Computed values

## alpha-quartz SiO₂ (P3₂21, no. 154), Sn atom occupying a Si lattice site complexed with a S atom occupying an O lattice site (Sn_Si–S_O), q = +1, S = 1/2, approximately C1 symmetry
DD-PBE0 on HSE06 geometries results
total spin population on the O atoms: 0.12 electrons
total spin population on the S atoms: 0.88 electrons
total spin population on the Si atoms: 0.00 electrons
total spin population on the Sn atoms: -0.01 electrons